Computed values

Calculations on Hg substituting for In (site 1 of 2) in In3GaAl2Sb6 [P2] (1 in 6) with PET-OMat-S (machine-learned potential) yield a ΔE_sub of 0.64 eV.
Calculations on the point defect Hf_Nb (12-fold site) in Nb5Se4 [I4/m, tetragonal] (on 1 of 15 sublattice sites) with hybrid DFT (HSE06) yield a ΔE_sub of 0.04 eV.
Calculations on Co substituting for Pd in SrMgPdSi2 [I-4m2] (1 in 5) with SCAN+rVV10 (remark: doubtful: it includes the strain energy of another functional's geometry) yield a ΔE_sub of 1.66 eV.
With DFT (r2SCAN), we obtain for the point defect Ag_Pt (4-fold site) in Sr2IrPt3Al4 [C222, orthorhombic] (on 1 of 9 sublattice sites) a ΔE_sub of 2.17 eV.
Calculations on Zr substituting for Ti in δ′-Ti2N [I41/amd] (1 in 20) with DFT-LDA (remark: doubtful: it includes the strain energy of another functional's geometry) yield a ΔE_sub of 0.44 eV.
With rVV10, we obtain for the point defect Sb_Se (site 3 of 4) in TiMo3Se8 [Pmm2, orthorhombic] (on 1 of 16 sublattice sites) a ΔE_sub of 1.77 eV.
With rVV10, we obtain for the point defect As_Te (site 1 of 2) in NbW3Se6Te2 [P3m1, trigonal] (on 1 of 6 sublattice sites) a ΔE_sub of 0.52 eV.
Calculations on Sn substituting for Pd (site 2 of 2) in D022 TaPd3 [I4/mmm] (1 in 27) with PET-OMAD-S (machine-learned potential) yield a ΔE_sub of 1.06 eV.